First-principles data

- LaBaSi4 [P6/mmm]: PET-OMAD-S (machine-learned potential) elastic modulus C44 50.52 GPa
- Zn2CdMgS4 [P3m1], 1 + 1 superlattice: MACE-MPA-0 (machine-learned potential) elastic modulus C44 19.75 GPa, polycrystalline Poisson's ratio ν (Hill average) 0.330, longitudinal sound speed in the polycrystalline material 4.977 km/s, polycrystalline transverse sound velocity 2.509 km/s, elastic-constant Debye temperature T_D 297.1 K